Calculated properties

formula; space group; functional; result
Fr2CaCl4; I4/mmm, tetragonal; r2SCAN+rVV10; "density-of-states mass of conduction electrons 0.39 m_0; effective DOS Nc (T = 300 K) 6.1e+18 per cm³; energy of the next conduction band above the lowest one 0.59 eV; hole effective mass mh* 6.0 m_0; hole density-of-states effective mass 12 m_0; effective density of states in the valence band at 300 K 1e+21 per cm³"
Mn2NiGaN; P4/mmm, tetragonal; DFT (r2SCAN); bulk modulus 145 GPa
AgGe5Te6; C2/m, monoclinic; r2SCAN+rVV10; "Ag-4d N(EF) per eV per Ag atom 0.17; Ge-4s N(EF) per eV per Ge atom 0.18; Ge-4p N(EF) per eV per Ge atom 0.13; Te-5s N(EF) per eV per Te atom 0.013; Te-5p N(EF) per eV per Te atom 0.51"
RbCaCoCl5; C2/c, monoclinic; r2SCAN+U+rVV10; "depth of the opposite-spin VBM below the overall VBM 0.18 eV; energy of the other spin channel's band edge above the conduction band minimum 1.57 eV"
Ca5Au4Bi; P4/mmm, tetragonal; DFT (r2SCAN); "shear modulus μ 19.3 GPa; elastic modulus 51.5 GPa; Poisson's ratio (μ) 0.34; volumetric mass density 8.01 g cm⁻³; bulk modulus B 52.1 GPa; elastic anisotropy index Aᵁ 0.15"
CoTi4S8; C2/m, monoclinic; DFT (r2SCAN); "elastic constant C44 64.3 GPa; elastic constant C55 36.3 GPa; elastic constant C66 38.0 GPa; elastic constant C15 0.4 GPa; elastic constant C25 -7.8 GPa; elastic constant C35 8.1 GPa"
La5PdGa2; Pbam, orthorhombic; DFT (r2SCAN); E_form -0.54 eV per atom
RbCr2RhO8; C2/m, monoclinic; r2SCAN shifted to the HSE06 gap; "589 nm refractive index for polarization 5° off the c-axis 2.35; refractive index nb at 589 nm 2.68; refractive index at 589 nm for light polarized almost perpendicular to the bc plane 2.93"
D024 HfPd3; P6_3/mmc, hexagonal; DFT (r2SCAN); absorptive part ε2 of the interband dielectric function averaged from 800 to 2500 nm 12
β-Na2S2; -; DFT (r2SCAN); electron band mass 0.57 m_0
YNiCuAl; R3m, rhombohedral; DFT (r2SCAN); "average net Bader charge per Y atom 1.67 e; average net Bader charge per Ni atom -1.76 e; average net Bader charge per Cu atom -1.26 e; average net Bader charge per Al atom 1.36 e"
ZnGaCr4S8; F-43m, cubic; DFT (r2SCAN); E_form -1.01 eV per atom
YPd2Ga2; I4/mmm; DFT (r2SCAN); electronic density of states at the Fermi level N(EF) 0.66 per eV per atom
RbCm(SO4)2; P2/c, monoclinic; DFT (r2SCAN); maximum integrated spin magnetization within an atomic sphere 6.46 μ_B
Tl2AgCrBr6; P2_1/c, monoclinic; r2SCAN+U+rVV10; "computed minimum direct energy gap 1.41 eV; computed band gap in the presence of spin-orbit coupling 1.31 eV"
TiCo4Rh; F-43m, cubic; DFT (r2SCAN); E_form -0.22 eV per atom
Mg5ZnGa2; P6_3/mmc, hexagonal; DFT (r2SCAN); "occupation n_3d per Zn atom 10; band center ε_3d − EF of occupied Zn states -7.99 eV; occupation n_4s per Ga atom 1.6; band center ε_4s − EF of occupied Ga states -6.71 eV; occupation n_4p per Ga atom 3.9; band center ε_4p − EF of occupied Ga states -2.53 eV"
Ca3Pd2Au2Ge4; Immm, orthorhombic; DFT (r2SCAN); "perceptual lightness L* 74; CIELAB a* (+ red, − green) -1; CIE b* 5; C* (CIELAB color) 5"
CuZr5S10; P1; DFT (r2SCAN); electronic density of states at the Fermi level N(EF) 0.37 per eV per atom
Er3Ni7B2; P6_3/mmc, hexagonal; DFT (r2SCAN); "volume-normalized absorption cross section of a small nanosphere in water (400–700 nm) 16 μm²/μm³; volume-normalized absorption cross section of a small nanosphere in water (700–1350 nm) 4.2 μm²/μm³"
Cs3Rb(O2)4; I-42m; r2SCAN+rVV10; "average QTAIM atomic volume of Cs 36.8 Å³; average QTAIM atomic volume of Rb 28.1 Å³; average QTAIM atomic volume of O 17.2 Å³"
Pd3Cd2In; Cmmm; DFT (r2SCAN); E_form -0.51 eV per atom
Ca2Zn2In; Immm; DFT (r2SCAN); E_form -0.40 eV per atom
Ag2ZrI8; C2/m, monoclinic; r2SCAN+rVV10; "ΔE_hull 60 meV atom⁻¹; cohesive energy 2.70 eV per atom; volumetric mass density 4.95 g cm⁻³; heat of formation with spin-orbit effects included -0.509 eV per atom"